Computed values

InBN2 (Pmmn)
functional: rev-vdW-DF2
hole effective mass (harmonic mean over directions): 0.301 m0

Zn2AsBr (No. 3), +1.6% biaxial strain in the (001) plane, other dimensions held
functional: PBE+D3(BJ)
hole effective mass (harmonic mean over directions): 0.214 m0
energy difference ΔE with respect to the unstrained lattice: 2.330 meV/atom
⟨σ∥⟩ (tension positive): 1.162 GPa

MoSeTe (No. 44), Imm2 order with 65% unlike pairs
functional: PBE+D2
hole effective mass (harmonic mean over directions): 1.344 m0

Ga4Se3S (No. 156), +3.6% shear strain between [11-20] and [0001]
functional: PBE+D3(BJ)
hole effective mass (harmonic mean over directions): 0.254 m0
energy difference ΔE with respect to the unstrained lattice: 1.013 meV/atom
τ_shear: 0.378 GPa

Sn2HfSiO8 (No. 65), +3% biaxial strain in the (001) plane
functional: revPBE
hole effective mass (harmonic mean over directions): 1.977 m0

GeSi2O6 (No. 5), +0.5% biaxial strain in the (100) plane
functional: PBE
remark: doubtful
hole effective mass (harmonic mean over directions): 3.514 m0

ScLaSi2O7 (No. 5)
functional: r2SCAN
remark: doubtful
hole effective mass (harmonic mean over directions): 2.031 m0

ZrPtS4 (P3m1)
functional: LDA
remark: doubtful: the gap is so narrow that the bands may be inverted
hole effective mass (harmonic mean over directions): 0.771 m0

Sn4Pb2SSe5 (No. 8)
functional: SCAN
remark: doubtful: the gap is so narrow that the bands may be inverted
hole effective mass (harmonic mean over directions): 0.132 m0

gamma-lithium aluminate, +1.6% biaxial strain in the (001) plane
functional: PBEsol
hole effective mass (harmonic mean over directions): 2.564 m0
energy difference ΔE with respect to the unstrained lattice: 2.267 meV/atom
⟨σ∥⟩ (tension positive): 2.452 GPa

pre-perovskite lead titanate
functional: PBE
hole effective mass (harmonic mean over directions): 1.215 m0

NbTaLiNaO6 (No. 146), +2.4% biaxial strain in the (0001) plane
functional: PBE
remark: doubtful
hole effective mass (harmonic mean over directions): 3.077 m0

TaSb2VO10 (No. 38)
functional: PBEsol
hole effective mass (harmonic mean over directions): 2.076 m0

W2Se3Te (No. 156), at 8 GPa
functional: LDA
hole effective mass (harmonic mean over directions): 0.809 m0

AlF3 (Pm-3m), -1% biaxial strain in the (001) plane
functional: WC
remark: doubtful
hole effective mass (harmonic mean over directions): 2.241 m0

glaserite-type NaK3Se2O8 (No. 164), -1.5% uniaxial strain along [1-100]
functional: PBEsol
remark: doubtful
hole effective mass (harmonic mean over directions): 3.196 m0